Within r2SCAN, cleavage through a sheet of Ag on Cu sites in the (111) plane of Cu (Fm-3m) (6.03 Ag per nm² or 1 per 3 primitive cells of the plane, neutral cell, cut between atomic planes 2.06 Å apart, with Ag on the relaxed surface after cleaving) is found to have a work function φ (of the face with Ag) of 4.8 eV.